Simulation summary

Q: What does PBEsol+SOC give for hexagonal MgSn5 [P-62m]?
A: The average DOS within approximately ±0.2 eV of the Fermi level is 0.488 states/eV per atom.